Computed values

BEEF-vdW on rev-vdW-DF2 geometries run on hydroxyl-terminated α-Al2O3(0001) (bridging OH, 15.3 nm⁻²), ordered monolayer of the silanetriol C11H26O3Si (O-H* + R-Si(OH)3 → O-Si(OH)2R* + H2O, R = undecyl), Γ = 5.11 molecules nm⁻², 1/cell (remark: this kind of calculation missed its lab check; such changes were mostly too negative; the silanes aren't cross-linked) finished: vacuum level shift ΔE_vac on coating, excluding band bending = 0.97 eV
BEEF-vdW on rev-vdW-DF2 geometries run on bare (111)-oriented Cu2O surface, ordered monolayer of the alcohol C18H38O (R-OH → RO* + H*, R = octadecyl, H* on a surface anion), Γ = 4.84 molecules nm⁻², 3/cell (remark: this kind of calculation missed its lab check; such changes were mostly too negative; a non-stoichiometric surface may be more stable; not every molecule is bonded to the surface; protons moved, so the layer isn't quite the equation's product; includes a rearrangement of the surface) finished: vacuum level shift ΔE_vac on coating, excluding band bending = -2.00 eV
optB88-vdW on rev-vdW-DF2 geometries run on bare monoclinic HfO2(-111), ordered monolayer of the phosphonic acid C10H6F17O3P (R-PO(OH)2 → RPO3H* + H*, R = 1H,1H,2H,2H-perfluorodecyl, H* on a surface anion), 2.29 molecules per nm², 1 per cell (remark: this kind of calculation missed its lab check; such changes were mostly too negative; protons moved, so the layer isn't quite the equation's product) finished: vacuum level shift ΔE_vac on coating, excluding band bending = -0.01 eV
optB88-vdW on rev-vdW-DF2 geometries run on α-quartz SiO2(0001) with 9.7 geminal silanols per nm², ordered monolayer of the aminosilane C15H35NSi (O-H* + R-SiMe2(NMe2) → O-SiMe2R* + HNMe2, R = undecyl), 1.95 molecules per nm², 2 per cell (remark: this kind of calculation missed its lab check; such changes were mostly too negative) finished: vacuum level shift ΔE_vac on coating, excluding band bending = -0.89 eV